{"compound": "Ti3Mo2", "space_group": "R-3m, rhombohedral", "system": "(0001)-plane biaxial strain: +2%", "method": "MACE-MPA-0 (machine-learned potential)", "lowest q = 0 optical phonon frequency ν_opt (minus sign if imaginary) [1/cm]": 163.7}
{"compound": "InAl3P3Sb", "space_group": "P3m1, trigonal", "method": "evGW@r2SCAN", "calculated band gap [eV]": 1.50}